Computed values

When NiIn2S4 (I-4, #82) is calculated with HSE12, the total magnetic moment per atom is 0.29 μ_B/atom.